First-principles data

According to r²SCAN+rVV10, a-Ge0.44S0.36Sb0.2 (remark: a learned potential made the glass) has a volumetric mass density of 4.426 g/cm^3, an E-modulus of 39.8 GPa, an average coordination number of 3.11, an average bond length of 2.481 Å and an energy of formation ΔEf of -0.0631 eV atom⁻¹.

At the r²SCAN with HSE06's shift level, amorphous silicon magnesium oxynitride (Si0.7Mg0.3O1.016N0.456) (remark: a learned potential made the glass) shows a theoretical Tauc gap of 5.28 eV and a refractive index at 633 nm of 1.703.

At the r²SCAN+rVV10 level, a-In0.64Ge0.3Sn0.06O1.68 (remark: a learned potential made the glass) shows a volumetric mass density of 6.164 g/cm^3, an E-modulus of 102 GPa, a mean cationic coordination number ⟨CN⟩ of 5.37, an average bond length of 2.064 Å and an energy of formation ΔEf of -1.77 eV atom⁻¹.

According to r²SCAN+rVV10, a-Se0.55Ge0.28Sb0.17 (remark: a learned potential made the glass) has a volumetric mass density of 4.881 g/cm^3, an E-modulus of 22.9 GPa, an average coordination number of 2.75, an average bond length of 2.530 Å and an energy of formation ΔEf of -0.151 eV atom⁻¹.